DFT results

Task: estimate the rev-vdW-DF2 result for CNH* → CN* + H* on Ni(111) (remark: not checked against measurements).
Answer: reaction energy with each species adsorbed separately 0.00 eV

Q: What does r²SCAN on HSE06 geometries give for sulfur at the oxygen position in monoclinic hafnium oxide (charge -1, spin 1/2, on the O site with 3 Hf at a mean 2.08 Å, about C1 symmetry, nucleus: O with 3 Hf at 2.02 to 2.15 Å, 2.15 Å from the atom with the most spin) (remark: in a test radical the isotropic part was over 25% off the all-electron value)?
A: The ¹⁷O isotropic hyperfine coupling constant is -5.87 MHz and the A$_{dip}$(¹⁷O) (A∥ = A$_{iso}$ + 2A_dip) is -2.11 MHz.

Task: estimate the scalar-relativistic CCSD(T) result for the iron–arsenic neutral-atom pair in isolation (most stable electronic state found, E = 0 for the dissociated atoms) (remark: not checked against measurements).
Answer: interaction energy at a separation of 0.4 Å 2707.1 eV, interaction energy at a separation of 0.45 Å 1878.6 eV, interaction energy at a separation of 0.5 Å 1347.5 eV, interaction energy at a separation of 0.6 Å 757.1 eV, interaction energy at a separation of 0.7 Å 452.9 eV and interaction energy at a separation of 0.8 Å 275.3 eV

Q: What does scalar-relativistic CCSD(T) give for the cesium–lead neutral-atom pair in isolation (lowest state identified, spin-unrestricted SCF) (remark: unlike r2SCAN's)?
A: The net number of unpaired electrons at 0.9 Å is 3 and the net number of unpaired electrons at 2.6 Å is 1.

Q: What does DFT-HSE06 give for silver at the zinc position in B4 zinc oxide (charge +1, spin 1, about Cs symmetry, nucleus: O with 3 Zn at 1.95 to 2.00 Å and 1 Ag at 2.09 Å, 2.09 Å from the atom with the most spin, mean of 2 alike)?
A: The integrated p spin density inside the atomic PAW sphere is 0.172 electrons.

Q: What does B2GP-PLYP-D3(BJ)//ωB97X-D3(BJ) give for the gas-phase dissociative ionization e⁻ + MnS2 → MnS + S⁺ + 2 e⁻ (remark: not checked against measurements)?
A: The thermochemical reaction threshold ΔE(0 K) is 13.13 eV.

Q: What does scalar-relativistic r²SCAN give for an isolated pair of neutral Be and Ne atoms (lowest electronic state found, spin-unrestricted)?
A: The net number of unpaired electrons at 0.6 Å is 0.00, the net number of unpaired electrons at 0.7 Å is 0.00, the net number of unpaired electrons at 0.8 Å is 0.00, the net number of unpaired electrons at 0.9 Å is 0.00, the net number of unpaired electrons at 1 Å is 0.00 and the net number of unpaired electrons at 1.1 Å is 0.00.

Task: estimate the HSE06 ΔSCF on r²SCAN geometries result for a pair made of magnesium at the hafnium position and an oxygen vacancy in HfZrO$_4$ (HZO) (Pc) (polar orthorhombic phase, Hf and Zr in alternate (001) planes, charge 0, on the O site with 2 Hf at 2.04 to 2.13 Å and 1 Zr at 2.17 Å, atom: Hf with 6 O at 2.00 to 2.23 Å, 2.4 Å from the defect) (remark: such values missed their lab check, which had only other elements; the frozen core may make Hf's shifts 10 to 20% too large).
Answer: Hf 4f core-level shift (CLS) referenced to the ideal bulk crystal 0.03 eV

Task: estimate the harmonic transition-state theory on optB88-vdW//rev-vdW-DF2 result for the reaction of adsorbed Hf(NH$_2$)Br to give adsorbed Hf(HBr)(NH) on a slab of HfN(100) terminated by Hf/N (remark: the same calculation in rev-vdW-DF2 missed its lab check on barriers; the program warned about an electronic state; probably too high; only an estimate, as no saddle converged).
Answer: log₁₀ of the forward rate constant k$_f$ (s⁻¹) at 200 °C -16.1, log₁₀ of the forward rate constant k$_f$ (s⁻¹) at 300 °C -10.7 and log₁₀ of the forward rate constant k$_f$ (s⁻¹) at 400 °C -6.9

Q: What does PBEsol on HSE06 geometries give for S on Si's site in diamond cubic Si (Fd-3m) (charge +1, spin 1/2, about C3v symmetry, nucleus: Si with 4 Si at 2.35 to 2.37 Å, 3.76 Å from the atom with the most spin, mean of 6 alike)?
A: The Voronoi atomic spin population ρ is 0.009 electrons.

Task: estimate the TASK on r²SCAN+rVV10 geometries result for P-doped 2H-WS$_2$ (P63/mmc) with 1% of S sites substituted (3.7×10²⁰ cm⁻³) (layered bulk, neutral dopants in a periodic supercell, undoped r2SCAN+rVV10 lattice parameters, without SOC) (remark: the same calculation in HSE06 missed its lab check).
Answer: rigid-band m*$_{opt}$ of the dopant-free host at matched hole concentration 0.686 m_0 and unscreened intraband plasma energy ħω_p of the dopant-free host with the Fermi level rigidly shifted to the same hole density 0.860 eV

Q: What does HISS give for a phosphorus vacancy in zinc-blende indium phosphide (F-43m) (total magnetization (μB): 0 for q = +3, 1 for q = +2) (remark: one charge is never the lowest (negative U); this method missed its lab check)?
A: The (+2/+3) level relative to the valence band maximum is 0.65 eV and the (+2/+3) level's depth below the conduction band minimum is 1.07 eV.

Task: estimate the optB88-vdW//rev-vdW-DF2 result for the surface reaction CCHCHCO_ads → CCHCHC_ads + O_ads on Rh(111) with 6.0 × 10¹⁴ cm⁻² of preadsorbed O (surface cell area 1.01 nm²) (remark: not checked against measurements; the layer rearranges into a higher form than its reference, and a lower one may exist).
Answer: reaction energy with each species adsorbed separately 0.67 eV

Task: estimate the r²SCAN+SOC + Boltzmann transport with a constant relaxation time result for Cu$_4$Sn$_4$Y$_3$ (Immm) (structure optimized with r2SCAN, axes chosen so that c > b > a) (remark: the same calculation in r2SCAN missed its lab check on Hall coefficients for a constant mean free path; so anisotropic that a polycrystal's value can lie far from the mean).
Answer: ordinary R$_H$ at 295 K (H ∥ a, low-field limit, negative if electron-like) 5.80 ×10⁻¹⁰ m³/C, initial slope dρ_H/dB of the ordinary Hall resistivity for B ∥ b at 295 K (negative if electron-like) 1.20 ×10⁻¹⁰ m³/C, low-field ordinary Hall coefficient R$_H$ at 295 K for B ∥ c 12.7 ×10⁻¹⁰ m³/C and direction-averaged ordinary low-field Hall coefficient R$_H$ at 295 K (negative for electrons) 6.57 ×10⁻¹⁰ m³/C

Q: What does DFT-r2SCAN give for fluorine incorporated in place of oxygen in an amorphous oxide of In, Ga and Zn in the atomic ratio 1:4:1 (q = +1, fluoride, d(F–Ga) = 1.98 Å, 2.15 Å) (remark: a learned potential made the glass)?
A: The wavenumber of the highest harmonic normal mode of the defect in a frozen host is 327 cm^-1 and the Bader partial charge on that fluorine is -0.80 e.

Task: estimate the RPBE on r²SCAN+rVV10 geometries result for one W atom on a free-standing 1H-WS$_2$ sheet with an O impurity on one S site of the upper surface (remark: the same calculation in r2SCAN+rVV10 missed its lab check).
Answer: energy of the transition state for crossing the sheet, with the free atom as zero 1.39 eV and energy change from an adatom on the pristine sheet to the transition state for crossing the sheet 2.20 eV